LuYSb (space group #129), lattice fixed to that of YScSb / PBEsol / elastic constant C33 193.8 GPa / elastic constant C44 38.91 GPa / Poisson's ratio (Hill average) 0.279 / longitudinal speed of sound in a polycrystal 4.190 km/s / transverse speed of sound in a polycrystal 2.319 km/s / elastic Debye temperature 263.8 K
GaY₂MgO (space group #123) / PBEsol / elastic constant C33 116.9 GPa / elastic constant C44 66.58 GPa / Poisson's ratio (Hill average) 0.247 / longitudinal speed of sound in a polycrystal 5.508 km/s / transverse speed of sound in a polycrystal 3.193 km/s / elastic Debye temperature 398.2 K